DFT results

Compound	Symmetry	Method	Remark	Result
La2Al4Sn3Si	Amm2	DFT (PBEsol)	-	density ρ 5.546 g/cc; mean nearest-neighbour (NN) spacing 2.755 angstrom; lattice parameter a 6.152 angstrom; unit cell dimension b 6.244 angstrom; c-axis length 12.00 angstrom; Si–neighbour distance averaged over the 5 closest atoms 2.571 angstrom
NiAl6	P-1	DFT (r2SCAN)	-	density ρ 3.453 g/cc; mean nearest-neighbour (NN) spacing 2.547 angstrom; Ni–neighbour distance averaged over the 10 closest atoms 2.527 angstrom
La7YO12	Pm	hybrid DFT (HSE06)	-	density ρ 6.746 g/cc; mean nearest-neighbour (NN) spacing 2.381 angstrom; lattice parameter a 6.248 angstrom; unit cell dimension b 3.555 angstrom; c-axis length 13.89 angstrom; lattice angle β of the conventional cell 90.85 °
Fe2SnF6	C2/m	DFT (PBEsol)	-	density ρ 4.584 g/cc; mean nearest-neighbour (NN) spacing 2.071 angstrom; Fe–neighbour distance averaged over the 6 closest atoms 2.064 angstrom
RbYTl2I6	R3	DFT (r2SCAN)	-	density ρ 4.569 g/cc; mean nearest-neighbour (NN) spacing 3.190 angstrom; lattice parameter a 8.680 angstrom; c-axis length 22.47 angstrom; Tl–neighbour distance averaged over the 6 closest atoms 3.530 angstrom
Sr2CdBiSb	Cmc21	hybrid DFT (HSE06)	-	density ρ 5.919 g/cc; mean nearest-neighbour (NN) spacing 3.114 angstrom; lattice parameter a 4.835 angstrom; unit cell dimension b 18.28 angstrom; c-axis length 7.851 angstrom; Sb–neighbour distance averaged over the 2 closest atoms 3.023 angstrom
CuAg2O	C2/m	DFT (r2SCAN)	-	density ρ 8.937 g/cc; mean nearest-neighbour (NN) spacing 2.166 angstrom; lattice parameter a 4.938 angstrom; unit cell dimension b 9.302 angstrom; c-axis length 4.822 angstrom; lattice angle β of the conventional cell 97.81 °
Pt8Si	I4/mmm	DFT (r2SCAN)	-	density ρ 19.58 g/cc; mean nearest-neighbour (NN) spacing 2.694 angstrom; lattice parameter a 8.274 angstrom; c-axis length 3.936 angstrom; Pt–neighbour distance averaged over the 12 closest atoms 2.773 angstrom
Ba2Sr2IrS6	R32	DFT (r2SCAN)	-	density ρ 4.918 g/cc; mean nearest-neighbour (NN) spacing 2.668 angstrom; lattice parameter a 11.62 angstrom; c-axis length 14.47 angstrom; Ba–neighbour distance averaged over the 6 closest atoms 3.112 angstrom; Sr–neighbour distance averaged over the 6 closest atoms 3.101 angstrom
Ta2W3CrN6	C2/m	DFT (r2SCAN)	-	density ρ 14.45 g/cc; mean nearest-neighbour (NN) spacing 2.150 angstrom; lattice parameter a 14.76 angstrom; unit cell dimension b 2.856 angstrom; c-axis length 5.721 angstrom; lattice angle β of the conventional cell 90.03 °
Cu8TeSe3S4	P1	DFT (PBEsol)	-	density ρ 5.782 g/cc; mean nearest-neighbour (NN) spacing 2.267 angstrom; lattice parameter a 5.196 angstrom; unit cell dimension b 7.604 angstrom; c-axis length 8.567 angstrom; Te–neighbour distance averaged over the 4 closest atoms 2.543 angstrom
Fe2Co4Si3Ge	Pmm2	DFT (PBEsol)	-	density ρ 7.209 g/cc; mean nearest-neighbour (NN) spacing 2.334 angstrom; lattice parameter a 3.721 angstrom; unit cell dimension b 4.813 angstrom; c-axis length 6.486 angstrom; Ge–neighbour distance averaged over the 6 closest atoms 2.348 angstrom
K3NbO2Se2	Fmm2	hybrid DFT (HSE06)	-	density ρ 2.728 g/cc; mean nearest-neighbour (NN) spacing 2.340 angstrom; lattice parameter a 9.563 angstrom; unit cell dimension b 10.64 angstrom; c-axis length 9.572 angstrom; average nearest-neighbor distance for selenium atoms 2.470 angstrom
Ti2IrRh5	I4/mmm	DFT (r2SCAN)	-	density ρ 11.85 g/cc; mean nearest-neighbour (NN) spacing 2.705 angstrom; lattice parameter a 5.411 angstrom; c-axis length 7.679 angstrom; Ir–neighbour distance averaged over the 12 closest atoms 2.709 angstrom; Rh–neighbour distance averaged over the 12 closest atoms 2.709 angstrom
SnGeSeS	Pc	r2SCAN+rVV10	-	density ρ 5.183 g/cc; mean nearest-neighbour (NN) spacing 2.509 angstrom; lattice parameter a 7.729 angstrom; unit cell dimension b 4.536 angstrom; c-axis length 11.05 angstrom; lattice angle β of the conventional cell 90.97 °
Os4Sb4Te3S	P1	hybrid DFT (HSE06)	-	density ρ 10.89 g/cc; mean nearest-neighbour (NN) spacing 2.549 angstrom; lattice parameter a 6.443 angstrom; unit cell dimension b 6.514 angstrom; c-axis length 6.576 angstrom; Te–neighbour distance averaged over the 4 closest atoms 2.637 angstrom
Ta3TiNb10Pd2	Pmmm	DFT (r2SCAN)	-	density ρ 10.33 g/cc; mean nearest-neighbour (NN) spacing 2.827 angstrom; lattice parameter a 6.510 angstrom; unit cell dimension b 6.530 angstrom; c-axis length 6.554 angstrom; Ta–neighbour distance averaged over the 8 closest atoms 2.827 angstrom
Pb3Hg3SeTe4S	Cm	DFT (r2SCAN)	-	density ρ 7.423 g/cc; mean nearest-neighbour (NN) spacing 2.790 angstrom; lattice parameter a 16.25 angstrom; unit cell dimension b 4.567 angstrom; c-axis length 11.41 angstrom; lattice angle β of the conventional cell 103.0 °
BaSr7Pb2Te10	Amm2	hybrid DFT (HSE06)	-	density ρ 5.382 g/cc; mean nearest-neighbour (NN) spacing 3.315 angstrom; lattice parameter a 6.701 angstrom; unit cell dimension b 6.701 angstrom; c-axis length 33.54 angstrom; Sr–neighbour distance averaged over the 6 closest atoms 3.353 angstrom
Co3NiB4	Cm	DFT (r2SCAN)	-	density ρ 7.519 g/cc; mean nearest-neighbour (NN) spacing 1.935 angstrom; lattice parameter a 5.747 angstrom; unit cell dimension b 5.978 angstrom; c-axis length 3.861 angstrom; lattice angle β of the conventional cell 111.9 °
Zr5S4	I4/m	DFT (r2SCAN)	-	density ρ 5.244 g/cc; mean nearest-neighbour (NN) spacing 2.652 angstrom; lattice parameter a 10.20 angstrom; c-axis length 3.558 angstrom; S–neighbour distance averaged over the 6 closest atoms 2.678 angstrom
La4Co3NiO10	P-1	hybrid DFT (HSE06)	-	density ρ 6.799 g/cc; mean nearest-neighbour (NN) spacing 1.996 angstrom; lattice parameter a 5.569 angstrom; unit cell dimension b 5.582 angstrom; c-axis length 7.521 angstrom; Ni–neighbour distance averaged over the 4 closest atoms 2.039 angstrom
Ga2Ge2TeS	P2/m	rev-vdW-DF2	-	density ρ 4.827 g/cc; mean nearest-neighbour (NN) spacing 2.453 angstrom; lattice parameter a 6.796 angstrom; unit cell dimension b 3.970 angstrom; c-axis length 11.70 angstrom; lattice angle β of the conventional cell 104.3 °
Hf4Zr2MnZn5	Cm	DFT (r2SCAN)	-	density ρ 10.09 g/cc; mean nearest-neighbour (NN) spacing 2.785 angstrom; lattice parameter a 15.31 angstrom; unit cell dimension b 4.634 angstrom; c-axis length 6.561 angstrom; lattice angle β of the conventional cell 115.3 °
Ag3Zn6GaB2O12	I222	DFT (r2SCAN)	-	density ρ 6.206 g/cc; mean nearest-neighbour (NN) spacing 1.792 angstrom; lattice parameter a 4.790 angstrom; unit cell dimension b 7.824 angstrom; c-axis length 14.27 angstrom; B–neighbour distance averaged over the 4 closest atoms 1.493 angstrom
Al2Ga2PSb3	Amm2	DFT (r2SCAN)	-	density ρ 4.557 g/cc; mean nearest-neighbour (NN) spacing 2.520 angstrom; lattice parameter a 4.238 angstrom; unit cell dimension b 8.476 angstrom; c-axis length 11.96 angstrom; Al–neighbour distance averaged over the 4 closest atoms 2.595 angstrom
NaLi2Sc6Nb3N12	Fmm2	hybrid DFT (HSE06)	-	density ρ 4.720 g/cc; mean nearest-neighbour (NN) spacing 2.066 angstrom; lattice parameter a 6.248 angstrom; unit cell dimension b 9.034 angstrom; c-axis length 18.78 angstrom; Li–neighbour distance averaged over the 6 closest atoms 2.276 angstrom
V4N5	I4/m	DFT (r2SCAN)	-	density ρ 5.591 g/cc; mean nearest-neighbour (NN) spacing 1.959 angstrom; lattice parameter a 6.394 angstrom; c-axis length 3.978 angstrom; V–neighbour distance averaged over the 6 closest atoms 2.009 angstrom
Ga2AlAsP2	C2	DFT (PBEsol)	-	density ρ 5.014 g/cc; mean nearest-neighbour (NN) spacing 2.504 angstrom; lattice parameter a 2.792 angstrom; unit cell dimension b 20.82 angstrom; c-axis length 3.721 angstrom; lattice angle β of the conventional cell 111.8 °
SrYCuSTe2	Cmcm	DFT (r2SCAN)	-	density ρ 5.486 g/cc; mean nearest-neighbour (NN) spacing 2.670 angstrom; lattice parameter a 4.222 angstrom; unit cell dimension b 14.36 angstrom; c-axis length 10.53 angstrom; S–neighbour distance averaged over the 2 closest atoms 2.438 angstrom
CsKLi2TiSe4	P2	hybrid DFT (HSE06)	-	density ρ 3.416 g/cc; mean nearest-neighbour (NN) spacing 2.692 angstrom; lattice parameter a 6.241 angstrom; unit cell dimension b 6.213 angstrom; c-axis length 7.399 angstrom; lattice angle β of the conventional cell 111.3 °
Rb2Bi2O5	P1	DFT (PBEsol)	doubtful: the cells may differ in a second way, such as a distortion that only some of them made, so their differences needn't come from the stated change	density ρ 5.947 g/cc; mean nearest-neighbour (NN) spacing 2.223 angstrom; lattice parameter a 5.899 angstrom; unit cell dimension b 6.197 angstrom; c-axis length 6.473 angstrom; Rb–neighbour distance averaged over the 4 closest atoms 2.847 angstrom